Formula, System, Method, Remark, Result
Si2Cl6 coadsorbed with a pre-existing CH3 adlayer (8.8 per nm²) on Si-terminated C54-TiSi2(111), 1.36 nm² cell, rev-vdW-DF2, this method missed its lab check on clean surfaces; the surface itself rearranges; may include a further rebuilding of the surface, E_ads (negative if bound) -0.43 eV; shift in adsorption energy vs. the clean surface (positive if weaker) 0.06 eV
WCl5 on the bare (111) surface of bixbyite Y2O3, "coverage 0.52 per nm², intact", ωB97M-V//r²SCAN+rVV10, not checked against measurements, adsorption energy E_ads (negative = exothermic) -4.60 eV
"ZrCp(NMe2)3 adsorbed on hydroxylated wurtzite ZnO(0001), with 5.6 bridging OH per nm²", "coverage 0.92 per nm², intact", r²SCAN+rVV10, "not checked against measurements; partly dissociated, with a bond stretched by over 18%; the slab has an unscreened polarization field; a bond of the surface opens", adsorption energy E_ads (negative = exothermic) -2.39 eV
Ta(CH3)3Cl2 adsorbed on the Al-terminated Al3Ta(110) surface precovered with 17.2 Al atoms/nm², 1.4 nm² cell, optB88-vdW//rev-vdW-DF2, the same calculation in rev-vdW-DF2 missed its lab check on clean surfaces, E_ads (negative if bound) -0.61 eV
GaEt3 on bare Ni(111), "coverage 1.20 per nm², intact", vdW-DF2, "the same calculation in r2SCAN+rVV10 missed its lab check; at best metastable, as a reacted form is lower in r2SCAN+rVV10", adsorption energy E_ads (negative = exothermic) -0.75 eV
adsorbed AlH2Cl on Al-terminated NiAl(100), -, r²SCAN+rVV10//rev-vdW-DF2, the same calculation in rev-vdW-DF2 missed its lab check, "E_ads (negative if bound) -2.98 eV; E_f [reference phases: Al(s), HCl(g), H2(g)] -3.08 eV"
SiMe3(NHSiMe3) adsorbed on bare GaAs(110), "coverage 0.74 per nm², intact", HSE06-D3//r²SCAN+rVV10, the same calculation in r2SCAN+rVV10 missed its lab check, adsorption energy E_ads (negative = exothermic) -1.16 eV
HCOOH adsorbate on Ir(111) precovered with acetylacetonate (acac) at an areal density of 3.1 nm⁻², "1.61 nm² cell, acac: acetylacetonate", r²SCAN+rVV10//rev-vdW-DF2, the same calculation in rev-vdW-DF2 missed its lab check on clean surfaces; the layer rearranges into a lower form than its reference; the layer has a lower arrangement that the search missed; the search may have missed a lower arrangement of the layer, E_ads (negative if bound) -0.74 eV
"ZrCl4 on AlN(10-10) with NH2 on all top Al sites and H on all top N sites, one per site", "coverage 1.08 per nm², intact", r²SCAN+rVV10, not checked against measurements, adsorption energy E_ads (negative = exothermic) -2.15 eV
atomic N adsorbed on bare anatase TiO2(001), coverage 0.78 per nm², HSE06-D3//r²SCAN+rVV10, "not checked against measurements; the real surface's reconstruction is left out; the surface is metastable, as it has a lower form; a bond of the surface opens", adsorption energy E_ads (negative = exothermic) -2.92 eV; E_ads (vs. ½ N2) 1.99 eV
PH3 on the clean TiO2-terminated tetragonal SrTiO3(001) surface, "coverage 0.83 per nm², intact", RPBE-D3//r²SCAN+rVV10, not checked against measurements; the real surface's reconstruction is left out, adsorption energy E_ads (negative = exothermic) -0.59 eV
Al(CH3)3 adsorbate on Ru(10-15) precovered with acetylacetonate (acac) at an areal density of 1.8 nm⁻², "1.69 nm² cell, acac: acetylacetonate", rev-vdW-DF2, this method missed its lab check on clean surfaces, E_ads (negative if bound) -2.69 eV
HCHO coadsorbed with EtCp on Rh(111) (EtCp preadsorbed at 1.9 nm⁻²), 1.57 nm² cell, rev-vdW-DF2, this method missed its lab check on clean surfaces, E_ads (negative if bound) -1.03 eV
Si2H6 on Si-terminated CoSi2(111) with 9.9 Cl atoms per nm² preadsorbed, 1.12 nm² cell, RPBE//rev-vdW-DF2, the same calculation in rev-vdW-DF2 missed its lab check on clean surfaces; the surface itself rearranges; the layer has a lower arrangement that the search missed; may include a further rebuilding of the surface, E_ads (negative if bound) 0.15 eV; shift in adsorption energy vs. the clean surface (positive if weaker) -0.04 eV
"Ta(NMe2)5 adsorbed on hydroxylated β-Ga2O3(010), with 5.8 terminal OH and 5.8 bridging OH per nm²", "coverage 0.73 per nm², intact", RPBE-D3//r²SCAN+rVV10, not checked against measurements, adsorption energy E_ads (negative = exothermic) -0.98 eV
"SiMe3Cl adsorbed on hydroxylated monoclinic ZrO2(001), with 7.5 bridging OH per nm²", "coverage 0.93 per nm², intact", r²SCAN+rVV10, "not checked against measurements; at best metastable, as a reacted form is lower in r2SCAN+rVV10", adsorption energy E_ads (negative = exothermic) -0.65 eV
CH3 adsorbed on Al-terminated RuAl(100) precovered with 1.9 tmm per nm², "1.07 nm² cell, tmm: trimethylenemethane", rev-vdW-DF2, this method missed its lab check on clean surfaces, E_ads (negative if bound) -2.40 eV; shift in adsorption energy vs. the clean surface (positive if weaker) -0.05 eV
"CF2 on InP(100)-(2×2) whose top layer is P dimers, each capped by one H", "coverage 0.72 per nm², intact", r²SCAN+rVV10, "not checked against measurements; at best metastable, as a reacted form is lower in r2SCAN+rVV10; a bond of the surface opens", adsorption energy E_ads (negative = exothermic) -1.58 eV
SiH2I2 on Si-terminated tetragonal WSi2(112) with 14.5 preadsorbed F atoms per nm², 1.24 nm² cell, optB88-vdW//rev-vdW-DF2, the same calculation in rev-vdW-DF2 missed its lab check on clean surfaces; the surface itself rearranges; the layer rearranges into a lower form than its reference; may include a further rebuilding of the surface, E_ads (negative if bound) -0.68 eV; shift in adsorption energy vs. the clean surface (positive if weaker) 0.02 eV
SiH2Cl2 adsorbed on Si-terminated PtSi(011) (axes b < a < c) precovered with 15.8 Si per nm², 1.58 nm² cell, rev-vdW-DF2, this method missed its lab check on clean surfaces; the search may have missed a lower arrangement of the layer, E_ads (negative if bound) -0.42 eV; shift in adsorption energy vs. the clean surface (positive if weaker) -0.06 eV
"SiF4 adsorbed at aminated monoclinic HfO2(001) (bridging NH2: 3.8 nm⁻², bridging OH: 3.8 nm⁻²)", "coverage 0.95 per nm², intact", r²SCAN+rVV10, "not checked against measurements; the surface is metastable, as it has a lower form", adsorption energy E_ads (negative = exothermic) -1.31 eV
CH3Br adsorbed on Sc/Si-terminated ScSi(010) (axes c < a < b), -, RPBE//rev-vdW-DF2, the same calculation in rev-vdW-DF2 missed its lab check, "E_ads (negative if bound) -0.19 eV; reaction energy to form it from the gases CH4, HBr and H2 0.65 eV"
acetylacetone (enol) adsorbed on bare Ag(111), "coverage 0.87 per nm², intact", r²SCAN+rVV10, this method missed its lab check, adsorption energy E_ads (negative = exothermic) -0.80 eV
CH4 adsorbed on Ru/Si-terminated CsCl-type RuSi(110) precovered with 8.2 CH3 per nm², 0.97 nm² cell, optB88-vdW//rev-vdW-DF2, the same calculation in rev-vdW-DF2 missed its lab check on clean surfaces; the surface itself rearranges, E_ads (negative if bound) -0.19 eV; shift in adsorption energy vs. the clean surface (positive if weaker) -0.03 eV
"MoO2Cl2/GaN(0001), H on 3/4 of the outermost Ga atoms", "coverage 0.95 per nm², intact", rev-vdW-DF2//r²SCAN+rVV10, "not checked against measurements; the slab has an unscreened polarization field; at best metastable, as a reacted form is lower in r2SCAN+rVV10; a bond of the surface opens", adsorption energy E_ads (negative = exothermic) -1.47 eV
MoF6 adsorbed on Mo(321) precovered with 10.8 O per nm², 1.11 nm² cell, rev-vdW-DF2, "this method missed its lab check on clean surfaces; the layer rearranges into a higher form than its reference, and a lower one may exist; it may split as it lands", E_ads (negative if bound) -1.62 eV
RuCp2 adsorbed on a free monolayer of MoSe2, "coverage 0.66 per nm², intact", HSE06-D3//r²SCAN+rVV10, not checked against measurements, adsorption energy E_ads (negative = exothermic) -0.73 eV
IrF6 adsorbed on Al/Ir-terminated IrAl(110) precovered with 3.9 Al per nm², 1.02 nm² cell, r²SCAN+rVV10//rev-vdW-DF2, the same calculation in rev-vdW-DF2 missed its lab check on clean surfaces; an adsorbed state may be short-lived; it may split as it lands, E_ads (negative if bound) -8.40 eV
"RuCp2 adsorbed on zinc-blende ZnS(110), with one H2S for each top Zn, a third of them split into SH and H", "coverage 0.82 per nm², intact", RPBE-D3//r²SCAN+rVV10, "not checked against measurements; the surface is metastable, as it has a lower form", adsorption energy E_ads (negative = exothermic) -0.70 eV
"Hf(NMe2)4 adsorbed on Ge(111), with one Cl on each top Ge atom", "coverage 0.80 per nm², intact", RPBE-D3//r²SCAN+rVV10, "not checked against measurements; the gap nearly closes, so it's sensitive to the cell and method", adsorption energy E_ads (negative = exothermic) -0.60 eV
Al(CH3)2Cl on Al/Sc-terminated Al3Sc(111) with 5.2 preadsorbed I atoms/nm², 1.16 nm² cell, RPBE//rev-vdW-DF2, "the same calculation in rev-vdW-DF2 missed its lab check on clean surfaces; the layer rearranges into a higher form than its reference, and a lower one may exist", E_ads (negative if bound) 0.11 eV
HBr over Pt(111) partly covered by a (2×2) O adlayer of one-quarter monolayer in fcc threefold hollows, "coverage 0.94 per nm², intact", rev-vdW-DF2, "not checked against measurements; at best metastable, as a reacted form is lower in r2SCAN+rVV10", adsorption energy E_ads (negative = exothermic) -0.48 eV